Computed values

Crystal & System & Theory & Energy of the highest occupied orbital at an internuclear distance of 3.25 Å [eV] & Energy of the highest occupied orbital at an internuclear distance of 3.5 Å [eV] \\
\hline
pair of neutral Ar and Mo atoms in vacuum & lowest electronic state found & scalar-relativistic r²SCAN & -4.55 & -4.67 \\